Calculated properties

Compound, Space group, System, Functional, Remark, ω_max(Γ) [1/cm]
AlPbO3, P-31m, -, PET-MAD-S 1.6 (machine-learned potential), without LO-TO splitting, 687
In4S2Te3Se, P1, "+2% (010) biaxial strain, out-of-plane dimension fixed", DFT-r2SCAN, without LO-TO splitting, 335
Ta2TiSi2C5, P3m1, "biaxial ε∥ = -4.5%, (11-20) plane", DFT-r2SCAN, without LO-TO splitting, 838
iron digermanide (FeGe2), I4/mcm, "+2.4% (110) biaxial strain, out-of-plane dimension fixed", DFT-PBEsol, without LO-TO splitting, 276